* reaction TiBr4* → TiBr3* + Br* on Al-terminated γ-TiAl(110) precovered with 6.6 C2H5 per nm², cell cross-section 1.37 nm^2: harmonic transition-state theory on rev-vdW-DF2 (remark: this method missed its lab check on clean surfaces' barriers; the surface itself rearranges; the program warned about an electronic state; the barrier may be too high, as the path starts above the reactants' lowest state; the layer rearranges into a higher form than its reference, and a lower one may exist; may include a further rebuilding of the surface; may be too fast, as any rise to the separated fragments isn't counted) decadic logarithm of the forward rate coefficient in s⁻¹ at 200 °C -9.5, decadic logarithm of the forward rate coefficient in s⁻¹ at 300 °C -5.7, decadic logarithm of the forward rate coefficient in s⁻¹ at 400 °C -3.0
* conversion of the adsorbed copper complex Cu(dmap)2 into Cu(CH3N(CH3)CH2C(CH3)O)(dmap)* + H* on Al-terminated θ-CuAl2(001) bearing 2.7 C2H5 per nm², 1.83 nm² cell, dmap: 1-dimethylamino-2-propoxide: harmonic transition-state theory on r2SCAN+rVV10//rev-vdW-DF2 (remark: the same calculation in rev-vdW-DF2 missed its lab check on clean surfaces' barriers; the surface itself rearranges; an adsorbed state may be short-lived; may be too fast, as any rise to the separated fragments isn't counted; further bonds break past the saddle) decadic logarithm of the forward rate coefficient in s⁻¹ at 200 °C -5.5, decadic logarithm of the forward rate coefficient in s⁻¹ at 300 °C -2.1, decadic logarithm of the forward rate coefficient in s⁻¹ at 400 °C 0.3
* surface reaction WO(CH3)Cl3(ads) + H(ads) → WOCl3(ads) + CH4(ads) on W(110): harmonic transition-state theory on rev-vdW-DF2 (remark: this method missed its lab check on barriers; the barrier may be far too high, as the path may not begin at the reactant's lowest pose) log10 of the forward rate constant in s⁻¹ at 200 °C, per site at unit coverages 0.0, log10 of the forward rate constant in s⁻¹ at 300 °C, per site at unit coverages 2.4, log10 of the forward rate constant in s⁻¹ at 400 °C, per site at unit coverages 4.1, base-10 logarithm of the per-site reverse rate constant in s⁻¹ at 300 °C and unit coverages -2.6
* ligand-elimination step Ni(CH2CHCH2)* + O* → Ni* + CH2CHCH2O* on Ni(111): harmonic transition-state theory on r2SCAN+rVV10//rev-vdW-DF2 (remark: the same calculation in rev-vdW-DF2 missed its lab check on barriers; only an estimate, as no saddle converged) log10 of the forward rate constant in s⁻¹ at 200 °C, per site at unit coverages -3.4, log10 of the forward rate constant in s⁻¹ at 300 °C, per site at unit coverages -0.7, log10 of the forward rate constant in s⁻¹ at 400 °C, per site at unit coverages 1.2, base-10 logarithm of the per-site reverse rate constant in s⁻¹ at 300 °C and unit coverages 5.3
* SiCl3CH3* → SiCl2CH3* + Cl* on Co/Si-terminated CoSi2(110): harmonic transition-state theory on r2SCAN+rVV10//rev-vdW-DF2 (remark: the same calculation in rev-vdW-DF2 missed its lab check on barriers) decadic logarithm of the forward rate coefficient in s⁻¹ at 200 °C 5.1, decadic logarithm of the forward rate coefficient in s⁻¹ at 300 °C 6.2, decadic logarithm of the forward rate coefficient in s⁻¹ at 400 °C 7.1, base-10 logarithm of the per-site reverse rate constant in s⁻¹ at 300 °C and unit coverages -1.8, log10 of the probability of reaction per surface impingement from the gas at 300 °C -5.7
* SiBrI3_ads → SiBrI2_ads + I_ads on silicon-terminated Mo5Si3(110): harmonic transition-state theory on optB88-vdW//rev-vdW-DF2 (remark: the same calculation in rev-vdW-DF2 missed its lab check on barriers; the barrier may be too low, as DFT didn't follow the whole path) decadic logarithm of the forward rate coefficient in s⁻¹ at 200 °C 9.7, decadic logarithm of the forward rate coefficient in s⁻¹ at 300 °C 10.3, decadic logarithm of the forward rate coefficient in s⁻¹ at 400 °C 10.6, base-10 logarithm of the per-site reverse rate constant in s⁻¹ at 300 °C and unit coverages 5.3, log10 of the probability of reaction per surface impingement from the gas at 300 °C 0.0
* reaction Hf(HN(CH3)2)(NH2)(Cp)* → Hf(NH2)(Cp)* + HN(CH3)2* on Hf/N-terminated HfN(100): harmonic transition-state theory on r2SCAN+rVV10//rev-vdW-DF2 (remark: the same calculation in rev-vdW-DF2 missed its lab check on barriers) decadic logarithm of the forward rate coefficient in s⁻¹ at 200 °C 12.4, decadic logarithm of the forward rate coefficient in s⁻¹ at 300 °C 12.6, decadic logarithm of the forward rate coefficient in s⁻¹ at 400 °C 12.7, base-10 logarithm of the per-site reverse rate constant in s⁻¹ at 300 °C and unit coverages 4.6
* reaction Ti(CH3)2Cp2* → Ti(cyclo[CCHCHCHCH])(CH3)2(Cp)* + H* on Si/Ti-terminated C54-TiSi2(131) (axes a < b < c): harmonic transition-state theory on r2SCAN+rVV10//rev-vdW-DF2 (remark: the same calculation in rev-vdW-DF2 missed its lab check on barriers) decadic logarithm of the forward rate coefficient in s⁻¹ at 200 °C 3.9, decadic logarithm of the forward rate coefficient in s⁻¹ at 300 °C 5.5, decadic logarithm of the forward rate coefficient in s⁻¹ at 400 °C 6.6, log10 of the probability of reaction per surface impingement from the gas at 300 °C 0.0
* MoO2(acac)2* to MoO(acac)2* + O* conversion on the (321) surface of molybdenum precovered with 7.8 hydrogen atoms per nm², 1.67 nm² cell, acac: acetylacetonate: harmonic transition-state theory on RPBE//rev-vdW-DF2 (remark: the barrier may be far too high, as the path may not begin at the reactant's lowest pose; no saddle was found on the path; may be too fast, as any rise to the separated fragments isn't counted) decadic logarithm of the forward rate coefficient in s⁻¹ at 200 °C 1.7, decadic logarithm of the forward rate coefficient in s⁻¹ at 300 °C 3.8, decadic logarithm of the forward rate coefficient in s⁻¹ at 400 °C 5.2, decadic logarithm of the reactive sticking coefficient at 300 °C in the absence of blocking by the layer 0.0
* HCHO* → CH2* + O* on Ru(0001) precovered with 1.3 dmpd nm⁻², 1.59 nm² cell, dmpd: 2,4-dimethylpentadienyl: harmonic transition-state theory on RPBE//rev-vdW-DF2 decadic logarithm of the forward rate coefficient in s⁻¹ at 200 °C 2.4, decadic logarithm of the forward rate coefficient in s⁻¹ at 300 °C 4.3, decadic logarithm of the forward rate coefficient in s⁻¹ at 400 °C 5.7, base-10 logarithm of the per-site reverse rate constant in s⁻¹ at 300 °C and unit coverages -4.7
* reaction Sc(N(CH3)2)* → Sc* + N(CH3)2* on Sc/Si-terminated ScSi(010) (axes c < a < b): harmonic transition-state theory on optB88-vdW//rev-vdW-DF2 (remark: the same calculation in rev-vdW-DF2 missed its lab check on barriers; only an estimate, as no saddle converged) decadic logarithm of the forward rate coefficient in s⁻¹ at 200 °C 1.5, decadic logarithm of the forward rate coefficient in s⁻¹ at 300 °C 3.4, decadic logarithm of the forward rate coefficient in s⁻¹ at 400 °C 4.7, base-10 logarithm of the per-site reverse rate constant in s⁻¹ at 300 °C and unit coverages 10.8
* ZrCpCl3 + AlI2 → ZrCpCl2 + AlClI2 reaction on Al-terminated ZrAl3(110) in the D0_23 structure, all species adsorbed: harmonic transition-state theory on r2SCAN+rVV10//rev-vdW-DF2 (remark: the same calculation in rev-vdW-DF2 missed its lab check on barriers) log10 of the forward rate constant in s⁻¹ at 200 °C, per site at unit coverages 9.4, log10 of the forward rate constant in s⁻¹ at 300 °C, per site at unit coverages 9.9, log10 of the forward rate constant in s⁻¹ at 400 °C, per site at unit coverages 10.2, base-10 logarithm of the per-site reverse rate constant in s⁻¹ at 300 °C and unit coverages 5.9
* MoSi2(110) surface step SiBr2(a) → SiBr(a) + Br(a) (tetragonal phase, Mo/Si-terminated): harmonic transition-state theory on optB88-vdW//rev-vdW-DF2 (remark: the same calculation in rev-vdW-DF2 missed its lab check on barriers) decadic logarithm of the forward rate coefficient in s⁻¹ at 200 °C 8.3, decadic logarithm of the forward rate coefficient in s⁻¹ at 300 °C 9.1, decadic logarithm of the forward rate coefficient in s⁻¹ at 400 °C 9.6, base-10 logarithm of the per-site reverse rate constant in s⁻¹ at 300 °C and unit coverages 8.0, log10 of the probability of reaction per surface impingement from the gas at 300 °C 0.0
* Al(CH3)2F(ads) → Al(CH3)F(ads) + CH3(ads) on mixed-terminated (Al/Ru) RuAl(110): harmonic transition-state theory on RPBE//rev-vdW-DF2 decadic logarithm of the forward rate coefficient in s⁻¹ at 200 °C 12.2, decadic logarithm of the forward rate coefficient in s⁻¹ at 300 °C 12.2, decadic logarithm of the forward rate coefficient in s⁻¹ at 400 °C 12.2, base-10 logarithm of the per-site reverse rate constant in s⁻¹ at 300 °C and unit coverages 11.7, log10 of the probability of reaction per surface impingement from the gas at 300 °C -0.1
* dissociation step *CH2CH(CH)O → *CH2CHO + *CH on the (111) facet of Pt: harmonic transition-state theory on rev-vdW-DF2 (remark: this method missed its lab check on barriers) decadic logarithm of the forward rate coefficient in s⁻¹ at 200 °C 8.5, decadic logarithm of the forward rate coefficient in s⁻¹ at 300 °C 9.4, decadic logarithm of the forward rate coefficient in s⁻¹ at 400 °C 10.0, base-10 logarithm of the per-site reverse rate constant in s⁻¹ at 300 °C and unit coverages -3.2
* reaction Ni(tmeda)Cl2* → Ni(CH3N(CH2)CH2CH2N(CH3)CH3)Cl2* + H* on Al/Ni-terminated NiAl(110) precovered with 11.0 H per nm², 1.64 nm² cell, tmeda: tetramethylethylenediamine: harmonic transition-state theory on r2SCAN+rVV10//rev-vdW-DF2 (remark: the same calculation in rev-vdW-DF2 missed its lab check on clean surfaces' barriers; may be too fast, as any rise to the separated fragments isn't counted; may be bound too weakly, as this method favours another spin) decadic logarithm of the forward rate coefficient in s⁻¹ at 200 °C -4.5, decadic logarithm of the forward rate coefficient in s⁻¹ at 300 °C -1.6, decadic logarithm of the forward rate coefficient in s⁻¹ at 400 °C 0.4
* dissociation step *CHC(O)CO → *CHCO + *CO on the (100) facet of Ir: harmonic transition-state theory on rev-vdW-DF2 (remark: this method missed its lab check on barriers) decadic logarithm of the forward rate coefficient in s⁻¹ at 200 °C 12.5, decadic logarithm of the forward rate coefficient in s⁻¹ at 300 °C 12.6, decadic logarithm of the forward rate coefficient in s⁻¹ at 400 °C 12.7, base-10 logarithm of the per-site reverse rate constant in s⁻¹ at 300 °C and unit coverages -1.3
* reaction Sc(cyclo[C(CH2)CHCHCHCH])(MeCp)2* → Sc(MeCp)2* + cyclo[C(CH2)CHCHCHCH]* on Al/Sc-terminated Al3Sc(111): harmonic transition-state theory on RPBE//rev-vdW-DF2 (remark: a bond is so stretched that an adsorbate may be little more than its pieces; an adsorbate's ring lies on the surface, and has nearly left its metal; the surface itself rearranges) decadic logarithm of the forward rate coefficient in s⁻¹ at 200 °C 11.8, decadic logarithm of the forward rate coefficient in s⁻¹ at 300 °C 12.0, decadic logarithm of the forward rate coefficient in s⁻¹ at 400 °C 12.1
* the reaction Si(CH3)2(OC(CF3)(CHC(CF3)(O)))* → hfac* + Si(CH3)2* on Cu(111), hfac: hexafluoroacetylacetonate: harmonic transition-state theory on optB88-vdW//rev-vdW-DF2 (remark: the same calculation in rev-vdW-DF2 missed its lab check on barriers) decadic logarithm of the forward rate coefficient in s⁻¹ at 200 °C 8.4, decadic logarithm of the forward rate coefficient in s⁻¹ at 300 °C 9.7, decadic logarithm of the forward rate coefficient in s⁻¹ at 400 °C 10.6, base-10 logarithm of the per-site reverse rate constant in s⁻¹ at 300 °C and unit coverages 13.1
* the reaction SiCH3* → CH3* + Si* on Si-terminated HfSi(210) (axes b < c < a): harmonic transition-state theory on r2SCAN+rVV10//rev-vdW-DF2 (remark: the same calculation in rev-vdW-DF2 missed its lab check on barriers) decadic logarithm of the forward rate coefficient in s⁻¹ at 200 °C 4.5, decadic logarithm of the forward rate coefficient in s⁻¹ at 300 °C 5.9, decadic logarithm of the forward rate coefficient in s⁻¹ at 400 °C 6.8, base-10 logarithm of the per-site reverse rate constant in s⁻¹ at 300 °C and unit coverages 8.4
* reaction SiH3N(CH3)2* → N(CH3)2* + SiH3* on Ni-terminated δ-Ni2Si(100) (axes b < a < c) precovered with 5.7 Cl per nm², cell cross-section 1.05 nm^2: harmonic transition-state theory on r2SCAN+rVV10//rev-vdW-DF2 (remark: the same calculation in rev-vdW-DF2 missed its lab check on clean surfaces' barriers; the layer rearranges into a higher form than its reference, and a lower one may exist; it may split as it lands; may be too fast, as any rise to the separated fragments isn't counted) decadic logarithm of the forward rate coefficient in s⁻¹ at 200 °C 3.0, decadic logarithm of the forward rate coefficient in s⁻¹ at 300 °C 4.4, decadic logarithm of the forward rate coefficient in s⁻¹ at 400 °C 5.4
* reaction Zr(CH3O)* + H* → Zr* + CH3OH* on Si-terminated ZrSi2(021) (axes c < a < b): harmonic transition-state theory on RPBE//rev-vdW-DF2 (remark: the path's real top is probably higher; only an estimate, as no saddle converged) log10 of the forward rate constant in s⁻¹ at 200 °C, per site at unit coverages -11.1, log10 of the forward rate constant in s⁻¹ at 300 °C, per site at unit coverages -6.9, log10 of the forward rate constant in s⁻¹ at 400 °C, per site at unit coverages -4.0, base-10 logarithm of the per-site reverse rate constant in s⁻¹ at 300 °C and unit coverages 13.1
* reaction Si2Cl6* → 2 SiCl3* on Si-terminated PtSi(011) (axes b < a < c) precovered with 3.8 CH3 per nm², cell cross-section 1.58 nm^2: harmonic transition-state theory on r2SCAN+rVV10//rev-vdW-DF2 (remark: the same calculation in rev-vdW-DF2 missed its lab check on clean surfaces' barriers; the path may rise further; only an estimate, as no saddle converged; may be too fast, as any rise to the separated fragments isn't counted; further bonds break past the saddle) decadic logarithm of the forward rate coefficient in s⁻¹ at 200 °C 6.6, decadic logarithm of the forward rate coefficient in s⁻¹ at 300 °C 7.5, decadic logarithm of the forward rate coefficient in s⁻¹ at 400 °C 8.1, decadic logarithm of the reactive sticking coefficient at 300 °C in the absence of blocking by the layer -4.2
* reaction Ti(N(CH3)2)2(NH3)(Cp)* → Ti(N(CH3)2)(NH3)(Cp)* + N(CH3)2* on N/Ti-terminated TiN(100): harmonic transition-state theory on r2SCAN+rVV10//rev-vdW-DF2 (remark: the same calculation in rev-vdW-DF2 missed its lab check on barriers; the barrier may be too low, as DFT didn't follow the whole path) decadic logarithm of the forward rate coefficient in s⁻¹ at 200 °C 7.8, decadic logarithm of the forward rate coefficient in s⁻¹ at 300 °C 8.6, decadic logarithm of the forward rate coefficient in s⁻¹ at 400 °C 9.1, base-10 logarithm of the per-site reverse rate constant in s⁻¹ at 300 °C and unit coverages 4.6
* cyclo[C(CHCH)CHCHCHCH]_ad → CHCHCHCHCCHCH_ad on the (100) surface of Rh: harmonic transition-state theory on optB88-vdW//rev-vdW-DF2 (remark: the same calculation in rev-vdW-DF2 missed its lab check on barriers) decadic logarithm of the forward rate coefficient in s⁻¹ at 200 °C 2.0, decadic logarithm of the forward rate coefficient in s⁻¹ at 300 °C 4.0, decadic logarithm of the forward rate coefficient in s⁻¹ at 400 °C 5.3, log10(k_−1/s⁻¹), reverse step, T = 300 °C 7.2
* reaction Al(C2H5)2(Cp)* → Al(C2H5)(Cp)* + C2H5* on Al/Cu-terminated η2-CuAl(001) (axes b < c < a): harmonic transition-state theory on rev-vdW-DF2 (remark: this method missed its lab check on barriers; an adsorbate's ring lies on the surface, and has nearly left its metal) decadic logarithm of the forward rate coefficient in s⁻¹ at 200 °C 11.6, decadic logarithm of the forward rate coefficient in s⁻¹ at 300 °C 12.1, decadic logarithm of the forward rate coefficient in s⁻¹ at 400 °C 12.5
* dissociation of adsorbed SiH2Cl2 into adsorbed SiH2Cl and Cl on O-covered, Si-terminated tetragonal WSi2(112) (12.9 O nm⁻²), cell cross-section 1.24 nm^2: harmonic transition-state theory on r2SCAN+rVV10//rev-vdW-DF2 (remark: the same calculation in rev-vdW-DF2 missed its lab check on clean surfaces' barriers; the surface itself rearranges; the barrier may be too high, as the path starts above the reactants' lowest state; the layer rearranges into a higher form than its reference, and a lower one may exist; may include a further rebuilding of the surface) decadic logarithm of the forward rate coefficient in s⁻¹ at 200 °C -13.6, decadic logarithm of the forward rate coefficient in s⁻¹ at 300 °C -9.2, decadic logarithm of the forward rate coefficient in s⁻¹ at 400 °C -6.1, base-10 logarithm of the per-site reverse rate constant in s⁻¹ at 300 °C and unit coverages -11.2
* reaction SiCl4* → SiCl3* + Cl* on Si-terminated NiSi2(111) precovered with 1.7 PF3 per nm², cell cross-section 1.15 nm^2: harmonic transition-state theory on rev-vdW-DF2 (remark: this method missed its lab check on clean surfaces' barriers; only an estimate, as no saddle converged; may be too fast, as any rise to the separated fragments isn't counted) decadic logarithm of the forward rate coefficient in s⁻¹ at 200 °C 7.4, decadic logarithm of the forward rate coefficient in s⁻¹ at 300 °C 8.3, decadic logarithm of the forward rate coefficient in s⁻¹ at 400 °C 8.9
* reaction SiH2C(CH3)(NCH3)2* → Me-amd* + SiH2* on Ni/Si-terminated NiSi(010) (axes b < a < c), Me-amd: N,N'-dimethylacetamidinate: harmonic transition-state theory on r2SCAN+rVV10//rev-vdW-DF2 (remark: the same calculation in rev-vdW-DF2 missed its lab check on barriers) decadic logarithm of the forward rate coefficient in s⁻¹ at 200 °C 9.2, decadic logarithm of the forward rate coefficient in s⁻¹ at 300 °C 9.9, decadic logarithm of the forward rate coefficient in s⁻¹ at 400 °C 10.4, base-10 logarithm of the per-site reverse rate constant in s⁻¹ at 300 °C and unit coverages -0.2
* CH3N(CH2)CH3_ads → CH3N(CH2)CH2_ads + H_ads on aluminum-terminated Ni2Al3(10-11): harmonic transition-state theory on RPBE//rev-vdW-DF2 decadic logarithm of the forward rate coefficient in s⁻¹ at 200 °C -1.4, decadic logarithm of the forward rate coefficient in s⁻¹ at 300 °C 1.1, decadic logarithm of the forward rate coefficient in s⁻¹ at 400 °C 2.8, base-10 logarithm of the per-site reverse rate constant in s⁻¹ at 300 °C and unit coverages -3.1
* AlH2Cp(ads) → AlH2(ads) + C5H5(ads) on Al/Co-terminated CoAl (110): harmonic transition-state theory on r2SCAN+rVV10//rev-vdW-DF2 (remark: the same calculation in rev-vdW-DF2 missed its lab check on barriers; an adsorbate's ring lies on the surface, and has nearly left its metal; the energy of spin polarization is rev-vdW-DF2's; the program warned about an electronic state; the slab's lower magnetic state isn't used) decadic logarithm of the forward rate coefficient in s⁻¹ at 200 °C 5.5, decadic logarithm of the forward rate coefficient in s⁻¹ at 300 °C 6.9, decadic logarithm of the forward rate coefficient in s⁻¹ at 400 °C 7.9